formula	system	theory	Pd–O(H) bond length (avg.) [angstrom]	Pd–water bond distance (avg.) [angstrom]	average number of HBs donated to the outer solvating waters	average number of H-bonds accepted from outer-shell waters
aqueous [Pd(OH)3(H2O)]⁻	square planar, singlet	B3LYP-D4/C-PCM with 12 explicit outer waters	2.024	2.097	4.3	6.3
aqueous-phase [Pd(OH)$_5$(H$_2$O)]−	octahedral, S = 0	B3LYP-D4/C-PCM with 12 explicit outer waters	1.997	2.090	6	9